Calculations on Sr2N2F (C2/c, monoclinic) with PET-MAD-S 1.6 (machine-learned potential) (remark: without LO-TO splitting) yield a maximum zone-center phonon frequency (no LO-TO splitting) of 1188 cm⁻¹.